According to r2SCAN on HSE06 geometries, a pair made of a H interstitial and As at the Si position in 4H-silicon carbide (4H polytype, charge +1, spin 1/2, on the quasi-cubic site of Si, about Cs symmetry, nucleus: As with 3 C at 1.92 Å, part of the defect and with the most spin) (remark: this charge is never the stable one; the isotropic part lacks core polarization; in a test radical the isotropic part was over 25% off the all-electron value) has an A<sub>iso</sub>(⁷⁵As) of 1579 MHz and a ⁷⁵As anisotropic HFCC (A∥ − A<sub>iso</sub>)/2 of 156 MHz.

According to CCSD(T)//ωB97X-D3(BJ), the gas-phase dissociative ionization e⁻ + InMe2(nPr) → InMe(nPr) + CH3⁺ + 2 e⁻ (remark: not checked against measurements) has a thermodynamic threshold energy at 0 K of 12.52 eV.

According to ωB97X-D3(BJ), gaseous OBr2 (name: oxygen dibromide) has an O–Br distance (center to ligand) of 1.819 Å and a Br-O-Br bond angle of 113 deg.

According to PBEsol ΔSCF on r2SCAN+rVV10 geometries, an O atom (bonded to O and 3 Mg of the surface) of adsorbed atomic O on fluorinated MgO(111), with 13.1 bridging F per nm² (coverage 1.09 per nm²) (remark: its lab check passed, but had no case like this; a bond of the surface opens) has an O 1s core ionization energy (relative to the vacuum level of the surface with no adsorbate, calibrated using one experimental peak) of 538.67 eV and an O 1s binding energy shift relative to the substrate peak of 1.95 eV.

According to rev-vdW-DF2, the reaction Mo((CH3)3CN)2(N(CH3)2)2* + H* → Mo((CH3)3CN)2(N(CH3)2)* + HN(CH3)2* on Mo(111) (remark: this method puts whole depositions too far uphill) has a reaction energy with each species adsorbed separately of -1.17 eV.

According to DD-PBE0, F on O's site in amorphous Ga-Zn oxide (Ga:Zn = 5:1) (at an O site originally bonded to Ga at 1.87 Å, Ga at 1.93 Å, Ga at 1.95 Å) (remark: a learned potential made the glass; not checked against measurements; one site in one model; includes a lasting rearrangement of the glass) has an energy of reaction of ½F<sub>2</sub> with the oxygen vacancy of charge 0 to give a filled site of charge +1 (Fermi level at the bottom of the conduction band, negative if energetically favourable) of -3.73 eV and an energy of reaction of ½F<sub>2</sub> with the oxygen vacancy of charge +2 to give a filled site of charge +1 (Fermi level at the bottom of the conduction band, negative if energetically favourable) of -5.59 eV.

According to scalar-relativistic Hartree-Fock, a neutral Pd atom interacting with a neutral Hg atom in vacuum (lowest state found, classical two-body scattering using the repulsive portion of V(R), COM collision energy) (remark: not checked against measurements) has a MTCS at 100 eV of 5.73 Å², a MTCS at 300 eV of 3.69 Å², a MTCS at 1000 eV of 2.11 Å² and a MTCS at 3000 eV of 1.19 Å².

According to DFT (r2SCAN), Ga at the In position in wurtzite indium nitride (P6<sub>3</sub>mc) (uncharged) has a Ga self-force constant along the softest principal axis of 14.2 eV/Å², an intermediate principal on-site spring constant k<sub>mid</sub> of gallium of 14.6 eV/Å² and a maximum principal value of the onsite force-constant tensor Φ<sub>ii</sub> of the gallium atom of 14.6 eV/Å².

At the DFT (r2SCAN) level, orthorhombic Ni<sub>3</sub>Sb (in the setting with a < b) (remark: not checked against measurements) shows an aa component of the squared intraband plasma frequency, (ħω_p,aa)² of 33.8 eV², a squared Drude plasma frequency (ħω_p)² along b of 17.9 eV² and a squared Drude plasma frequency (ħω_p)² along c of 24.9 eV².

According to PBEsol on HSE06 geometries, an O vacancy (charge 0; 0.9 Å into the amorphous SiO2 from the interface; nearest its centre are Si at 1.4 Å, Si at 1.4 Å and O at 2.4 Å) in a stack of SiO<sub>2</sub>/strained-Si<sub>0.75</sub>Ge<sub>0.25</sub>(110) (in-plane lattice constant of Si) (remark: atoms' shifts narrowly missed their lab check; one small model of the interface) has a defect-induced Si 2p XPS binding energy shift in the initial-state approximation for the one atom of the lower-valued of 2 types located 1.4 Å from the center of the defect of -0.24 eV, a defect-induced ΔE<sub>B</sub>(Si 2p) (initial state, one atom 1.4 Å from the defect center, higher of 2 distinct values there) of 0.21 eV, a change in initial-state O 1s binding energy caused by the defect at one atom 2.4 Å from its centre of 0.13 eV, a change in initial-state O 1s binding energy caused by the defect at one atom 2.5 Å from its centre of 0.13 eV, a change in initial-state O 1s binding energy caused by the defect at one atom 2.6 Å from its centre of 0.07 eV and a change in initial-state Si 2p binding energy caused by the defect at one atom 3.2 Å from its centre of 0.19 eV.

According to r2SCAN-D4/SMD//B3LYP-D4, the aqueous cleavage of the Si-O bond of SiF3-OSiH3 (a cluster model of SiO2) by two HF (3 further explicit waters, etchant at 1 mol/L, its parts already together, associative path) (remark: this method missed its lab check) has a maximum Gibbs energy rise from the reactants or any minimum to a later transition state at 25 °C of 22.1 kJ mol⁻¹ and a common logarithm of the transition-state theory (TST) rate per bond per second with 1 molar pre-associated etchant at 25 °C of 8.9.

According to PBE0-D3(BJ), the gas-phase reaction SnMe3(NHtBu) → SnMe3(NH2) + Me2C=CH2 (remark: not checked against measurements) has a Δ‡H at 298 K (one step) of 256.6 kJ mol⁻¹ and an entropy of activation at 298 K and 1 bar (one step) of 0 J/(mol K).

According to rev-vdW-DF2, Al(CH<sub>3</sub>)<sub>3</sub>_ads + RuOF<sub>4</sub>_ads → Al(CH<sub>3</sub>)<sub>3</sub>F_ads + RuOF<sub>3</sub>_ads over Ru(0001) (remark: this method puts whole depositions too far uphill; a bond is so stretched that an adsorbate may be little more than its pieces; a pose with a barely broken bond is lower) has a reaction energy with each species adsorbed separately of -1.87 eV.

At the DFT (r2SCAN) level, Be-Zr co-doped wurtzite GaN with 8.33% Be and 8.33% Zr on the cation sites (zero stress, one Ga<sub>40</sub>Be<sub>4</sub>Zr<sub>4</sub>N<sub>48</sub> special quasirandom structure (SQS), single-domain) (remark: not checked against measurements) shows a piezoelectric stress coefficient e<sub>33</sub> of 0.97 C/m², a piezoelectric stress coefficient e<sub>31</sub> of -0.41 C/m², a piezoelectric stress coefficient e<sub>15</sub> of -0.25 C/m² and an effective piezoelectric stress coefficient e<sub>31</sub>,f of a clamped film of -0.71 C/m².

At the DFT-PBEsol level, hydrogen diffusion in bulk face-centered cubic rhodium (remark: the same calculation in r2SCAN missed its lab check) shows an energy penalty for substitutional occupancy by H relative to its most stable state there of 1.60 eV and an energy of H in the interstitial position above its ground-state configuration there of 0.00 eV.

According to ωB97M-V/SMD//B3LYP-D4 with no outer waters, the [Ga(C<sub>5</sub>H<sub>5</sub>N)(H<sub>2</sub>O)<sub>5</sub>]3+ cation in aqueous media (octahedral, singlet, ligand bound by 1 ring N; ligand, in any protonation state: pyridine) has a Ga-N(ring) bond order (Wiberg) of 0.48, a lowest Ga–O(H2O) WBI of 0.39 and a largest Ga–O(water) Wiberg bond index of 0.40.

At the r2SCAN+rVV10 on r2SCAN geometries level, the recoil ejection of Br from the surface of initially bare monoclinic HfO2(-111), then modified (O replaced by 2 Br: 0.8 per nm²) (momentum imparted along the outward normal to Br lying 0.20 Å below the uppermost atom and held to the surface by 2 Br-Hf bonds, 1.31 nm² surface cell at 0 K) (remark: not checked against measurements) shows a frozen-geometry removal energy E<sub>rem</sub> of neutral Br of 5.32 eV.

According to transition-state theory on r2SCAN+rVV10, the reaction MoCp2H2 → MoH(C5H5)2* + H* (MoCp2H2 = bis(cyclopentadienyl)dihydridomolybdenum) at a full inhibitor layer of acetylacetone (enol) (bound by Hacac → C5H7O2* + ½ H2; 2.7 per nm²) on pristine W(110) (1.48 nm² slab cell, gas phase at 10 Pa) (remark: not checked against measurements; a higher saddle may lie on the way; from a constrained structure, not a true saddle; other bonds change too; the inhibitors move aside, over an unknown barrier; the top may be a constrained point on the way into the layer; with estimated vibrations) has a log10 of the first-order pre-exponential factor for reaction of the adsorbed species in s⁻¹ at 250 °C of 12.1 and a log10 of the forward rate constant from the adsorbed state (s⁻¹) at 250 °C of -13.8.

At the DFT (r2SCAN) level, SnO2 (P42/mnm) with Sb on 2.08% of the Sn sites (5.7×10²⁰ cm⁻³) (periodic array of neutral dopants, at the undoped r2SCAN lattice) (remark: not checked against measurements) shows a mean linear eigenstrain of the cell of 0.095 %, a relative change in lattice parameter c on relaxing the cell of 0.124 %, a lattice strain perpendicular to the c axis upon cell relaxation of 0.080 %, a dopant lattice expansion coefficient β = (Δa/a)/N of 1.65 Å^3 and a theoretical ΔE<sub>g</sub> from dopant-induced strain only of -0.034 eV.

At the rev-vdW-DF2 on r2SCAN+rVV10 geometries level, one Br atom on free-standing monolayer h-BN with a divacancy (remark: r2SCAN+rVV10 missed the one such barrier measured; bonds of the sheet break open; partly strain, at r2SCAN+rVV10's lattice constant) shows a transition-state energy for permeation relative to the free atom of -2.56 eV, an energy relative to ½ Br2 (at the transition state for passing through) of -1.32 eV and an energy relative to an adatom on the pristine sheet (at the transition state for passing through) of -1.97 eV.

At the r2SCAN+rVV10//rev-vdW-DF2 level, the decomposition of adsorbed C<sub>2</sub>H<sub>5</sub> to adsorbed CH<sub>3</sub>CH and adsorbed H on the nitrogen-terminated (10-11) face of ε-TaN (remark: the same calculation in rev-vdW-DF2 missed its lab check) shows an activation barrier relative to the adsorbed reactant of 0.85 eV.

At the rev-vdW-DF2//r2SCAN+rVV10 level, the reaction Cl(g) → Cl(surface) on initially clean NiSi(010) (Pnma setting, b the shortest axis) after adsorption of 14.2 Cl/nm² (1.13 nm^2 surface supercell) (remark: not checked against measurements; a rebuilt layer, which a real surface needn't reach; the starting surface has a lower form) shows an average reaction energy from zero to this coverage of -3.08 eV.

At the RPBE//r2SCAN+rVV10 level, the etch step (*O)2Si(OH)2 + H2O(g) + NH3(g) → (*O)Si(OH)3 + *OH + NH3(g) (H2O breaking the Si-O back bond, with NH3 as the proton's relay; once the site has reacted with 1 H2O) on amorphous SiO<sub>2</sub> slab terminated with OH at an areal density of 4.1 nm⁻² (reacting Si initially has O nearest neighbors at 1.61, 1.63, 1.63 and 1.63 Å and loses its bond to the one at 1.63 Å, 1.45 nm² cell) (remark: not checked against measurements; one patch of a glass that a learned potential made; one site of one small amorphous model; the surface is metastable, as it has a lower form) shows an E(slab with both reactants co-adsorbed) − E(slab) − ΣE(isolated molecules) of -0.64 eV, an energy of the separated products relative to the separated reactants of -0.05 eV, a ΔE<sub>r</sub> for the most favorable site identified (isolated reactants → isolated products) of 0.06 eV, an E(adsorbed products) − E(separated reactants) of -0.03 eV and a desorption energy of the gas-phase product of -0.02 eV.

At the r2SCAN-D4//ωB97X-D3(BJ) level, the gas-phase electron-impact dissociative ionization PF<sub>3</sub> + e⁻ → F⁺ + PF<sub>2</sub> + 2e⁻ (remark: not checked against measurements) shows a thermodynamic threshold energy at 0 K of 23.04 eV.

According to HSE06 at r2SCAN's lattice, a pair made of a N interstitial and Si at the Ga position in wurtzite gallium nitride (P6<sub>3</sub>mc) (q = 0, point group Cs) has a N-N bond distance at the defect site of 1.432 Å and a length of the shortest Si–N bond at the defect center of 1.661 Å.

According to r2SCAN+rVV10, the reaction SnH4(g) + H* → SnH3* + H2(g) (exchange with a surface group; the two bonds swap partners) at a surface Ge atom on H-passivated Ge(110) (periodic surface cell, 1.36 nm²) (remark: not checked against measurements) has an adsorption energy of the reactant before it reacts (negative values mean binding) of -0.18 eV and an energy of the separated products relative to the separated reactants, at the best site found of -0.61 eV.

At the TASK on r2SCAN geometries level, In-doped Si (Fd-3m, 3.12 at.% substitutional In, 1.5×10²¹ cm⁻³) (periodic dopants in the neutral charge state, lattice vectors of the r2SCAN-relaxed undoped host, spin-orbit effects omitted) (remark: not checked against measurements) shows a Fermi level depth below the valence band maximum (undoped host, rigid-band approximation, same hole concentration) of 0.445 eV and a rigid-band density of states at the Fermi level of the undoped host at the same hole concentration of 5.7e+21 per eV per cm³.

According to hybrid DFT (HSE06), F on O's site next to N on O's site in HfZrO4 (Pc) (an ordered alloy, in its lowest form at each charge) (remark: not checked against measurements) has an Ω<sub>rel</sub> for q = -1 with E<sub>F</sub> at the valence-band maximum of 4.9 Å^3 and a defect relaxation volume in charge state -1 at E<sub>F</sub> = E<sub>CBM</sub> of 3.2 Å^3.

At the BEEF-vdW on rev-vdW-DF2 geometries level, an ordered monolayer of the alkene C13H26 (Si-H* + R-CH=CH2 → Si-CH2CH2R*, R = undecyl) on H-terminated Si(111) (one H per surface Si atom) (coverage 3.13 molecules nm⁻², 2 per surface cell) (remark: this kind of calculation missed its lab check; such changes were mostly too negative) shows a work function shift relative to the uncoated surface, from the vacuum potential step in the absence of band bending of -0.60 eV.

According to hybrid DFT (HSE06), Ca-Ta co-doped wurtzite GaN with 25% Ca and 12.5% Ta on the cation sites (zero stress, one Ga<sub>30</sub>Ca<sub>12</sub>Ta<sub>6</sub>N<sub>48</sub> special quasirandom structure (SQS), single-domain) (remark: the same calculation in r2SCAN+rVV10 missed its lab check) has a 31 component of the piezoelectric strain tensor d of -3.2 pm/V and a 15 component of the piezoelectric strain tensor d of -7.1 pm/V.

At the HSE06 + transition-state theory with a kT/h prefactor level, V_N defect in the interface region of Al<sub>2</sub>O<sub>3</sub> on GaN(0001) (4.1 Å into the GaN from interface 1, the Ga face, (0001), of GaN against Al2O3, total charge +2, reaction: H in the N vacancy → the vacancy + H on a nearby anion) (remark: one path at one site in one model; the products have a lower arrangement; not checked against measurements) shows a log10 of the reverse-reaction rate per second with zero-point vibrational energy correction, 125 °C of 1.9 and a log10 of the reverse-reaction rate per second with zero-point vibrational energy correction, 400 °C of 6.7.

According to B2GP-PLYP-D3(BJ)//ωB97X-D3(BJ), O-atom loss on electron ionization of gaseous Ni(O)H (products: NiH⁺ + O + 2 e⁻) (remark: not checked against measurements; a ground state's spin is unsure) has a thermodynamic threshold energy at 0 K of 11.26 eV.